With DFT-PBEsol, we obtain for a neutral W vacancy in WGeSi (space group I4mm) (27-atom cell, from the pure elements) a defect formation energy of 2.38 eV.
Calculations on a neutral V_Cu center in cuprite Cu₂O (24-atom simulation cell, Cu-rich chemical potentials) with PET-OMat-S (machine-learned potential) yield a defect formation energy of 0.35 eV.
Calculations on a neutral V_As center in InAlAsSb (space group R3m, rhombohedral) (28-atom simulation cell, with respect to the elemental phases) with AM05 (remark: doubtful: it includes the strain energy of another functional's geometry) yield a defect formation energy of 1.20 eV.
With DFT (r2SCAN), we obtain for a neutral Coᵢ center in Co₃NiSi₈ (space group I4/mmm, tetragonal) (24-atom simulation cell, with respect to the elemental phases) (remark: doubtful: it includes the strain energy of another functional's geometry) a defect formation energy of 0.09 eV.
Calculations on a neutral Teᵢ center in MgCd₃Se₂Te₂ (space group Pm, monoclinic) (32-atom simulation cell, with respect to the elemental phases) with DFT-PBEsol yield a defect formation energy of 1.46 eV.
With MS2, we obtain for a neutral Hᵢ center in MgCdZnO₃ (space group Cm, monoclinic) (in-plane strain: +1% biaxial, plane: (112̄0), cell size: 24 atoms, μi = μi(pure element)) (remark: doubtful: it includes the strain energy of another functional's geometry) a defect formation energy of 1.38 eV.
With PET-OMAD-S (machine-learned potential), we obtain for a neutral V_Se center in Cd₃SeTe₂ (space group C2, monoclinic) (24-atom simulation cell, with respect to the elemental phases) a defect formation energy of 2.05 eV.
Calculations on a neutral V_N center (next to 4 Al and 2 Sc) in ScAlN₂ (space group P4/mmm, tetragonal) (32-atom simulation cell, with respect to the elemental phases) with DFT (r2SCAN) yield a defect formation energy of 3.74 eV.
With DFT-PBEsol, we obtain for a neutral Nᵢ center in CuO (space group P4₂/mmc, tetragonal) (32-atom simulation cell, Cu-rich chemical potentials) a defect formation energy of 2.66 eV.
With DFT-PBE, we obtain for a neutral V_Cu center (site 1 of 2) in Cu₃TeS₃Cl (space group Cm, monoclinic) (in-plane strain: +0.5% biaxial, plane: (112̄0), cell size: 32 atoms, μi = μi(pure element)) a defect formation energy of 0.49 eV.
With rVV10, we obtain for a neutral V_Se center in GeSb₂SeTe₃ (space group R3m, rhombohedral) (28-atom supercell, -1.5% in-plane biaxial strain, (0001)-oriented in the ordered crystal's frame, pure-element reservoirs) a defect formation energy of 1.49 eV.
Calculations on a neutral Inᵢ center in Ti₆InAlC₂ (space group P4/mmm, tetragonal) (30-atom simulation cell, with respect to the elemental phases) with DFT-PBEsol yield a defect formation energy of 4.38 eV.